First-principles data

We ran r²SCAN on HfMnRu2 [P4/mmm] and found that its sizes of spin moments (with spin-orbit coupling, Mn) is 3.68 μB and its net spin moment (with spin-orbit coupling) is 3.42 μB per formula unit.
When La2US5 [Pnma] is calculated with r²SCAN, the sizes of spin moments (with spin-orbit coupling, U) is 1.74 μB and the net spin moment (with spin-orbit coupling) is 1.88 μB per formula unit.